tetragonal Ga<sub>2</sub>MnMg (P4/mmm); r2SCAN; formation energy -0.16 eV per atom
hexagonal Sn<sub>2</sub>Ir<sub>3</sub>La (P6/mmm); r2SCAN; formation energy -0.49 eV per atom
tetragonal Cu<sub>2</sub>Sc<sub>5</sub>Te (I4/mcm); r2SCAN; formation energy -0.49 eV per atom
orthorhombic BiHf<sub>5</sub> (Cmmm); r2SCAN; formation energy -0.06 eV per atom
rhombohedral InTaTi<sub>6</sub> (R-3m); r2SCAN; formation energy -0.06 eV per atom
tetragonal In<sub>4</sub>RbBr<sub>5</sub> (I4/m); r2SCAN+rVV10; formation energy -0.93 eV per atom
cubic IrNiMg<sub>2</sub> (Fm-3m); r2SCAN; formation energy -0.25 eV per atom
triclinic Np<sub>3</sub>MgK<sub>2</sub>O<sub>12</sub> (P-1); r2SCAN+U; formation energy -2.62 eV per atom
MoCeBa2O6 (I4/m); r2SCAN+U; formation energy -3.06 eV per atom
La4CoAu3 (P4/mmm); r2SCAN; formation energy -0.61 eV per atom
orthorhombic ordered Ba<sub>0.5</sub>Sr<sub>0.5</sub>Pd (Pmc2<sub>1</sub>); r2SCAN; formation energy -0.57 eV per atom
Li3TlMg4F12 (Im-3); r2SCAN; formation energy -3.39 eV per atom
Ta2Pd9Ga (P4/mmm); r2SCAN; formation energy -0.46 eV per atom
rhombohedral In<sub>2</sub>Zn<sub>9</sub>La (R-3m); r2SCAN; formation energy -0.14 eV per atom
trigonal Pd<sub>2</sub>CeCaP<sub>2</sub> (P-3m1); r2SCAN; formation energy -1.27 eV per atom
AgOsOCl4 (P-1); r2SCAN+rVV10; formation energy -0.80 eV per atom